Computed values

Task: estimate the PET-OMat-S (machine-learned potential) result for Al incorporated on the Co sublattice (next to 4 Co and 8 Ir) in orthorhombic Co3Ir5 in Cmmm, orthorhombic (1/12 substitution).
Answer: substitution energy -1.48 eV

Q: What does r2SCAN meta-GGA give for C incorporated on the As sublattice in monoclinic AlIn3N3As in Pm, monoclinic (1/4 substitution)?
A: The substitution energy is 0.58 eV.

Q: What does r2SCAN+rVV10 give for C incorporated on the B sublattice (next to 4 Ru) in tetragonal CoRu3Ca2B4 in P-4m2, tetragonal (1/16 substitution)?
A: The substitution energy is 0.75 eV.

Q: What does DFT (PBEsol) give for Gd incorporated on the Y sublattice (next to 3 Si and 3 Te) in rhombohedral Y8Si3PTe4 in R-3m, rhombohedral (1/16 substitution)?
A: The substitution energy is 0.04 eV.

Task: estimate the SCAN result for Au substituting for Ag (10-fold site) in SrAgO2 in C2/m (1 in 6) (remark: doubtful: it includes the strain energy of another functional's geometry).
Answer: substitution energy 0.02 eV

Task: estimate the DFT (PBEsol) result for Mg incorporated on the Cu sublattice (9-fold site) in monoclinic Cu3KSe2 in C2/m, monoclinic (1/18 substitution).
Answer: substitution energy -0.73 eV

Q: What does DFT (PBEsol) give for Ta incorporated on the Nb sublattice in tetragonal FeNb4P in P4/mcc, tetragonal (1/16 substitution)?
A: The substitution energy is -0.02 eV.

Task: estimate the SevenNet-0 (machine-learned potential) result for C incorporated on the Ge sublattice in hexagonal Bi2Ge3O9 in P63/m, hexagonal (1/6 substitution).
Answer: substitution energy 2.12 eV

Task: estimate the r2SCAN meta-GGA result for Sb substituting for Ge in Y3Al4Ge2 in P31m (1 in 6).
Answer: substitution energy 0.31 eV

Task: estimate the HSE06 hybrid DFT result for Ga incorporated on the Si sublattice (next to 3 Co, 4 Hf, 1 Nb and 1 Si) in monoclinic CoNbHfSi2 in C2/m, monoclinic (1/12 substitution).
Answer: substitution energy 1.25 eV

Q: What does DFT (PBEsol) give for Bi incorporated on the Ir sublattice in A15 IrCr3 (1/8 substitution)?
A: The substitution energy is 2.72 eV.

Q: What does DFT (PBEsol) give for Mg substituting for Si (site 1 of 2) in Pt2Si in P31m (1 in 9)?
A: The substitution energy is 1.24 eV.

Q: What does DFT-LDA give for Ti incorporated on the Sc sublattice in rhombohedral AlIn2Sc2N5 in R-3m, rhombohedral (1/8 substitution) (remark: doubtful: it includes the strain energy of another functional's geometry)?
A: The substitution energy is 1.25 eV.

Task: estimate the r2SCAN+D3(BJ)-ATM result for Te incorporated on the S sublattice (site 2 of 2) in 4H-SnS2 (1/16 substitution).
Answer: substitution energy 1.00 eV

Q: What does DFT (PBEsol) give for Sb incorporated on the Ge sublattice in cubic Ru2HfGe in Fm-3m, cubic (1/8 substitution)?
A: The substitution energy is 1.09 eV.

Task: estimate the DFT (PBEsol) result for Sb substituting for As in chalcopyrite ZnSiAs2 in I-42d (1 in 16).
Answer: substitution energy 0.67 eV

Q: What does DFT (PBEsol) give for Ce substituting for La in LaAlWO6 in P312 (1 in 6)?
A: The substitution energy is 0.72 eV.

Q: What does DFT (PBEsol) give for Zr incorporated on the Nb sublattice in cubic VNbF6 in Fm-3m, cubic (1/4 substitution) (remark: not the ground state)?
A: The substitution energy is -3.70 eV.

Task: estimate the r2SCAN+rVV10 result for Sn incorporated on the P sublattice (next to 4 In) in rhombohedral Ga4In3P4As3 in R3m, rhombohedral (1/12 substitution).
Answer: substitution energy 2.06 eV

Task: estimate the DFT (PBEsol) result for Mn incorporated on the Ir sublattice in tetragonal AlZnIr2 in P4/mmm, tetragonal (1/16 substitution).
Answer: substitution energy 0.76 eV

Q: What does r2SCAN+rVV10 give for Bi substituting for Se in Cd3Se2Te in Imm2 (1 in 10) (remark: doubtful: it includes the strain energy of another functional's geometry)?
A: The substitution energy is 2.73 eV.

Q: What does AM05 give for Mn incorporated on the Mg sublattice in zinc blende MgSe (1/27 substitution) (remark: doubtful: it includes the strain energy of another functional's geometry)?
A: The substitution energy is 2.10 eV.

Task: estimate the r2SCAN+SOC result for Ga incorporated on the Pt sublattice in orthorhombic ZnPtSr in Pnma, orthorhombic (1/8 substitution) (remark: doubtful: it includes the strain energy of another functional's geometry).
Answer: substitution energy 1.43 eV

Q: What does PET-MAD-S 1.6 (machine-learned potential) give for N substituting for C (site 2 of 5) in TiSi3TaC5 in P3m1 (1 in 20)?
A: The substitution energy is -1.01 eV.